DFT results

Formula  System  Functional  Remark  Result
a vacancy of Ba at the 180° domain wall on (100) in tetragonal BaTiO3  with a and b clamped to SrTiO3, charge -2, defect at (0, 0, 0) of the non-polar parent's cell, one defect per 65 Å² of wall, wall moving held flat  PBEsol on r²SCAN+rVV10 geometries  not checked against measurements; uncorrected for its images' field, which can attract the wall  barrier to the wall stepping through the defect in the more favourable direction 0.376 eV; energy barrier for the domain wall to step through the defect in the harder direction 0.392 eV; overall migration barrier of the domain wall past the defect in the easier direction 0.392 eV; overall migration barrier of the domain wall past the defect in the harder direction 0.392 eV
organosilica glass (SiCOH) with equimolar CH3 and Si (model composition Si$_{22}$C$_{22}$O$_{33}$H$_{66}$)  reaction Si-CH3 + NH3 → Si-NH2 + CH4 of one molecule with one Si-CH3 bond, attack at the Si of one SiO3C1 unit, 1.84 Å bond picked for low final-state energy, leaving C attached to 3 H and 1 Si at 110°, 112° and 112° to this bond  r²SCAN+rVV10  this method missed its lab check on reaction energies; the glass is a bond-switching model  G(products) − G(reactants) at 25 °C with the by-product in the gas phase and each gas at 1 bar -0.77 eV; G(products) − G(reactants) at 400 °C with the by-product in the gas phase and each gas at 1 bar -0.73 eV; G(products) − G(reactants) at 900 °C with the by-product in the gas phase and each gas at 1 bar -0.67 eV
bare Cu(111)  iodoethane adsorbed, 0.88 nm² cell  RPBE//r²SCAN+rVV10  not checked against measurements  energy of molecular adsorption, with negative values meaning bound 0.19 eV
glassy SiO$_{2}$  reaction Si-O + CH3OH → Si-OCH3 + H-O of one molecule with one Si-O bond, product of attack on a representative 1.63 Å Si–O bond, attacked Si initially coordinated by 4 O, leaving O by 2 Si at 126° to that bond  r²SCAN+rVV10  a learned potential made the glass  Bader charge on the attacked Si atom 3.26 e; partial charge (Bader) on the leaving O -1.50 e; AIM charge on the oxygen atom from the reactant molecule -1.37 e; QTAIM charge of the transferred H atom 0.68 e
SiHCl3 adsorbed on Si-terminated Mo3Si(110)  -  r²SCAN+rVV10//rev-vdW-DF2  the same calculation in rev-vdW-DF2 missed its lab check  binding energy to the surface (negative if bound) -0.52 eV; formation energy referenced to gas-phase HCl, SiH$_{4}$ and H$_{2}$ -3.05 eV
non-crystalline InGaZnO$_{4}$  O atom (bonded to 2 In and 2 Zn; 3.80 Å from the defect) at an O vacancy holding two H (charge +2; as one H on metal and a hydroxyl; the missing O was bonded to 3 In and 1 Ga; nearest metals In at 2.1 Å, In at 2.2 Å, Ga at 2.3 Å, In at 2.4 Å and Ga at 3.4 Å)  r²SCAN  not checked against measurements; a learned potential made the glass; without the cell's charged background, about 0.2 eV higher per unit of positive charge; with the core hole its sign may differ  initial-state contribution to the O 1s binding energy shift from the average over O atoms in the defect-free film -0.10 eV; initial-state ΔBE(O 1s) vs. the same atom without the defect -0.01 eV
e + Si(CF$_{3}$)Cl$_{3}$ → CF$_{3}$ + SiCl$_{3}$+ + 2e (dissociative ionization, gas phase)  -  CCSD(T)//ωB97X-D3(BJ)  not checked against measurements  0 K thermochemical limit for the reaction 11.50 eV
gadolinium-doped tetragonal Hf$_{0.5}$Zr$_{0.5}$O$_{2}$ (space group P42/nmc) with Gd on 18.8% of its cation sites and compensating vacancies on 4.69% of its O sites  cell and ions relaxed to zero stress, single Hf$_{13}$Zr$_{13}$Gd$_{6}$O$_{61}$ SQS cell  LDA  the same calculation in r2SCAN+rVV10 missed its lab check; the tetragonal cell is distorted, and is tetragonal only on average; nearer to cubic than to tetragonal  ε$_{r}$^S (static, mean) 29.1; minimum principal value of the static relative permittivity tensor at fixed strain 26.5; intermediate principal static dielectric constant at constant strain 28.1; highest principal static k value at fixed strain 32.9
freestanding (011)-oriented HfO$_{2}$ thin film 8 cation layers thick, cut from the ferroelectric orthorhombic Pca2_1 phase  polar axis [001], replacements of 3 O by 2 N, 1 per side per 37 Å² cell  r²SCAN+rVV10  not checked against measurements  polar displacement at the film centre normalised to bulk, projected on the bulk polarisation direction 44 %; magnitude of the in-plane relative cation–anion displacement in the middle of the slab 0.121 Å; relative cation–anion displacement at the centre of the film (positive for cations shifted towards the positive surface) 0.066 Å
HfO$_{2}$ on Si(001) with an interfacial SiO$_{2}$ layer  O atom (bonded to 2 Si at 1.63 to 1.64 Å with an angle of 158°; 2.6 Å from the defect's centre; 0.1 Å into the Si from the Si/SiO2 interface at the channel's upper face) at interstitial H (charge 0; spin moment 1 μB; 0.2 Å into the Si from the Si/SiO2 interface at the channel's upper face) in a stack  r²SCAN ΔSCF on HSE06 geometries  atoms' shifts narrowly missed their lab check; one small model of the interface; the mean of any spin-split line; includes this model's interface dipole  ΔE$_{B}$(O 1s) relative to the average inside the defect-free amorphous SiO$_{2}$ on the upper channel surface -0.84 eV
otherwise H-terminated Si(001)-(2×1) with a top layer of Ge  reaction B2H6(g) → BH3* + BH3(g) (dissociative adsorption) at the two atoms of one dimer (bare Ge and bare Ge), A = 2.36 nm² per surface cell  ωB97M-V//r²SCAN+rVV10 with a CCSD(T) cluster correction  not checked against measurements  pre-reaction adsorption energy, negative when bound -0.37 eV; overall reaction energy, from separated reactants to separated products 0.34 eV
loss of one H atom from adsorbed CHNH$_{2}$ to the Al/Co-terminated CoAl(110) surface, leaving CHNH* and H*  -  r²SCAN+rVV10//rev-vdW-DF2  the same calculation in rev-vdW-DF2 missed its lab check; the slab's lower magnetic state isn't used  intrinsic activation energy of the surface step, from the adsorbed reactant 0.82 eV